First-principles data

compound	symmetry	system	theory	remark	result
amorphous In-Ga-Zn oxide (In:Ga:Zn = 1:3:6)	-	O atom (bonded to 4 Zn; 2.60 Å from the defect) at interstitial H (charge -1; as H on metal; nearest metals Zn at 1.7 Å, Ga at 1.9 Å, Zn at 2.1 Å, Ga at 2.4 Å and Zn at 2.9 Å)	LAK on r2SCAN geometries	such values missed their lab check; a learned potential made the glass; usually not the lowest form at this charge	C_Q(¹⁷O) 1.36 MHz
AlSb	F-43m	Ag on Al's site	DD-RSH-CAM	-	shortest Ag–Sb bond length, q = 0 2.70 Å; Ag dopant offset from the lattice site at q = 0 0.02 Å; shortest Ag–Sb bond length, q = -1 2.68 Å; Ag dopant offset from the lattice site at q = -1 0.01 Å; shortest Ag–Sb bond length, q = -2 2.67 Å; Ag dopant offset from the lattice site at q = -2 0.01 Å
PdSi	Pnma, orthorhombic	freestanding 0.84-nm-thick (100)-oriented thin film, 12 atomic layers thick, terminated on each side by Si 0.97 Å above the next Pd plane before relaxation, current in the [010] direction at 300 K	r2SCAN meta-GGA	not checked against measurements	Sharvin conductance per unit width 4.93 G₀/nm; specific ballistic conductance Gb/A 0.456 ×10¹⁵ S/m²; per-area ballistic conductance ratio (G/A)/(G/A)_bulk 0.927; conductivity relative to bulk at the same constant relaxation time 0.735
InGaZnO4	P2/m, monoclinic	magnesium–vacancy complex (Mg_{Zn}–Va_{In}), ordered cation arrangement, at the In site with 6 O nearest neighbours, mean distance 2.19 Å, net magnetization 1 μB in charge state 0 and 2 μB in charge state -1, metastable structure in charge state 0	DD-r2SCAN	the same atoms are lower as another defect; may be a broken-symmetry spin state; the pair isn't bound at some charges; from an extrapolated curve; such barriers missed their lab check, and real ones can be far lower	electron capture barrier Eb (classical, CCD, initial charge state q = 0) 1.03 eV; Marcus-theory energy barrier to electron capture, initial charge 0 1.63 eV; classical hole capture barrier at charge -1 from the configuration coordinate diagram 0.00 eV; Marcus barrier height for hole trapping at the defect with charge -1 0.01 eV
uncovered (0001) face of ruthenium	-	band of the symmetric N-H stretch of NH2 bonded to two Ru (one mode per cell) at the reacting site before the step NH2* → NH* + H* (earlier: NH2 is adsorbed alone), cell area 1.0 nm²	r2SCAN+rVV10	not checked against measurements	infrared band strength per cell for out-of-plane polarisation 1.8 km/mol
CF4 adsorbed on Pt(111)	-	-	rev-vdW-DF2	this method missed its lab check on binding energies	G_ads (harmonic), 10 Pa, 200 °C 0.88 eV; G_ads (harmonic), 10 Pa, 300 °C 1.08 eV; G_ads (harmonic), 10 Pa, 400 °C 1.28 eV
ZrCl4 on GaN(10-10) with each top-layer Ga capped by one F and each top-layer N by one H	-	associative (non-dissociative) adsorption at 1.01 nm⁻²	r2SCAN+rVV10	at best metastable, as a reacted form is lower in r2SCAN+rVV10	length of the shortest adsorbate-to-surface Zr-F bond 2.29 Å; shortest donor-H-to-acceptor distance in N-H···Cl hydrogen bonds from the surface 2.42 Å; largest change in Zr-Cl bond length on adsorption 0.135 Å
initial complex formed between Nb(CH3)3Cl2 and HCOOH in the gas phase before protolytic cleavage to Nb(HCOO)(CH3)2Cl2 and CH4	-	spin singlet	ωB97X-D3(BJ)	-	hydrogen–carbon distance for the bond that the reaction forms 3.51 Å; MBO of the H–C bond that forms in the reaction 0.00